First-principles data

According to PBE+D3(BJ), Nb1 S2 Te2 W1 (No. 156) has an energy of formation of -0.62 eV/atom.

At the WC level, Ti3NbN4 (Pm-3m) shows an energy of formation of -1.96 eV/atom.

According to rev-vdW-DF2, C1 Si1 Ti2 (No. 187) (remark: doubtful: it includes the strain energy of another functional's geometry) has an energy of formation of -0.55 eV/atom.

According to PBE+D3(BJ), As1 B1 Ga1 N1 (No. 187) has an energy of formation of 0.20 eV/atom.

According to PBE, CuPt-ordered InGaP2 (R3m) has an energy of formation of -0.29 eV/atom.

At the MACE-MPA-0 (machine-learned potential) level, SnReTe4 (P3m1) (remark: doubtful: it includes the strain energy of another functional's geometry) shows an energy of formation of 0.13 eV/atom.

At the rev-vdW-DF2 level, NbWSe2Te2 (P3m1) shows an energy of formation of -0.45 eV/atom.

According to PBEsol, WTiCN (P2/m) has an energy of formation of -0.78 eV/atom.

At the PBE+U level, Mg1 Na2 O7 V2 (No. 113) shows an energy of formation of -2.50 eV/atom.

According to SevenNet-l3i5 (machine-learned potential), WNiSi (Amm2) has an energy of formation of -0.28 eV/atom.

At the PBE level, Hf2Ta2Fe2C (I-4m2) shows an energy of formation of -0.34 eV/atom.

According to PBE, Ag1 Au1 In1 (No. 194) (remark: doubtful: it includes the strain energy of another functional's geometry) has an energy of formation of -0.01 eV/atom.

At the PET-OMAD-S (machine-learned potential) level, As1 Li1 Se2 (No. 9) shows an energy of formation of -0.56 eV/atom.

According to PW91, B2 C1 Lu1 Ni2 (No. 139) has an energy of formation of -0.53 eV/atom.

According to SevenNet-0 (machine-learned potential), Al1 In2 Sb3 (No. 156) has an energy of formation of -0.13 eV/atom.

At the PBE level, RuCoVSi6 (I4mm) shows an energy of formation of -0.30 eV/atom.